First-principles data

HSE06 with spin–orbit coupling predicts that holes in orthorhombic ruthenium sesquisilicide has a Seebeck coefficient at 900 K (doping 1e+18 per cm³) of 485 μV/K, a Seebeck coefficient at 900 K (doping 1e+19 per cm³) of 294 μV/K and a Seebeck coefficient at 900 K (doping 1e+20 per cm³) of 124 μV/K. r2SCAN predicts that SrIr2In2 in I4/mmm has a resistivity at 300 K (a) of 22 μΩ cm and a resistivity at 300 K (c) of 13 μΩ cm.